Simulation summary

Within SevenNet-l3i5 (machine-learned potential), Sr2PtSO6 [C2/m] is found to have a formation energy from the elements of -1.60 eV per atom.
Within SevenNet-0 (machine-learned potential), Zn4InAlO7 [P63/mmc] is found to have a formation energy from the elements of -1.80 eV per atom.
monoclinic Ge11Sn [Cm] was studied in PET-OMAD-S (machine-learned potential), where its formation energy from the elements equals 0.02 eV per atom.
cubic Ni2AgGe [Fm-3m] was studied in RPBE, where its formation energy from the elements equals 0.03 eV per atom.
Within rev-vdW-DF2, orthorhombic SnGeO2 [Cmc2_1] is found to have a formation energy from the elements of -1.26 eV per atom.
Within DFT-PBE, orthorhombic SnMoO5 [Amm2] is found to have a formation energy from the elements of -1.57 eV per atom.
Within DFT-PBE, monoclinic Ga3AlPBi3 [Cm] is found to have a formation energy from the elements of -0.04 eV per atom.
Within r2SCAN+D3(BJ), trigonal TiReS2Te2 [P3m1] is found to have a formation energy from the elements of -0.59 eV per atom.
Ta4TiN5 [P-6m2] was studied in PET-OMat-S (machine-learned potential), where its formation energy from the elements equals -1.28 eV per atom.
Within RPBE, orthorhombic MnPtNi2 [Cmmm] (remark: not the ground state; doubtful: it includes the strain energy of another functional's geometry) is found to have a formation energy from the elements of -0.13 eV per atom.
Within DFT-PBEsol, an isolated sheet of GaSb3Te6 (remark: doubtful: it includes the strain energy of another functional's geometry) is found to have a formation energy from the elements of -0.07 eV per atom.
Within SevenNet-l3i5 (machine-learned potential), an isolated sheet of HfZrSe2Te2 is found to have a formation energy from the elements of -1.09 eV per atom.
Within PET-MAD-S 1.6 (machine-learned potential), hexagonal Ta2Nb3P5 [P-6m2] is found to have a formation energy from the elements of -1.08 eV per atom.
monoclinic TaPtSe4 [C2/m] was studied in PET-OMat-S (machine-learned potential) (remark: doubtful: it includes the strain energy of another functional's geometry), where its formation energy from the elements equals -0.46 eV per atom.
Within MACE-MPA-0 (machine-learned potential), an isolated sheet of SnTaVS6 is found to have a formation energy from the elements of -0.71 eV per atom.
HfZrSiTa [Pm] was studied in rev-vdW-DF2, where its formation energy from the elements equals -0.27 eV per atom.
α-WB was studied in MACE-MPA-0 (machine-learned potential), where its formation energy from the elements equals -0.39 eV per atom. Measurements on WB (I41/amd) find a formation enthalpy of -71.1 kJ/mol (tetragonal, 298 K).
Within DFT (LDA), Sr2TiOsS6 [I4/m] (remark: doubtful: it includes the strain energy of another functional's geometry) is found to have a formation energy from the elements of -1.30 eV per atom.
Within revTPSS, monoclinic Sc2Ti2O7 [C2/m] (remark: doubtful: it includes the strain energy of another functional's geometry) is found to have a formation energy from the elements of -3.23 eV per atom.
Within DFT (LDA), tetragonal CaOsO3 [I4/mcm] (remark: doubtful: it includes the strain energy of another functional's geometry) is found to have a formation energy from the elements of -2.05 eV per atom.
tetragonal CaZrPt6B [P4mm] was studied in DFT-PBE (remark: doubtful: it includes the strain energy of another functional's geometry), where its formation energy from the elements equals -0.82 eV per atom.
trigonal YTiZr2 [P3m1] was studied in DFT-PBE, where its formation energy from the elements equals 0.13 eV per atom.
Sr2RuSnO6 [I4/m] was studied in vdW-DF-C09 (remark: not the ground state; doubtful: it includes the strain energy of another functional's geometry), where its formation energy from the elements equals -2.26 eV per atom.
cubic Cu6AsPO8 [P23] was studied in vdW-DF, where its formation energy from the elements equals -0.95 eV per atom.
Within r2SCAN+rVV10, orthorhombic ZrTaMn [Imma] (remark: doubtful: it includes the strain energy of another functional's geometry) is found to have a formation energy from the elements of 0.01 eV per atom.
Within MACE-MPA-0 (machine-learned potential), rhombohedral In4GaSb5 [R3m] is found to have a formation energy from the elements of -0.12 eV per atom.
Within DFT-PBE, LaSi6 [P4/nbm] (remark: doubtful: it includes the strain energy of another functional's geometry) is found to have a formation energy from the elements of 0.03 eV per atom.
Within MACE-MPA-0 (machine-learned potential), PbSiC2 [P3m1] is found to have a formation energy from the elements of 0.79 eV per atom.
Within PET-OMat-S (machine-learned potential), hexagonal Cu2TeSe [P-6m2] is found to have a formation energy from the elements of -0.01 eV per atom.
Within DFT-PBE, VSn2S2Se4 [C2/m] (remark: doubtful: it includes the strain energy of another functional's geometry) is found to have a formation energy from the elements of -0.39 eV per atom.
rhombohedral PbCdSe2 [R3m] was studied in rev-vdW-DF2, where its formation energy from the elements equals -0.47 eV per atom.
trigonal HfSi3C2Ge2 [P3m1] was studied in r2SCAN+rVV10 (remark: doubtful: it includes the strain energy of another functional's geometry), where its formation energy from the elements equals 0.08 eV per atom.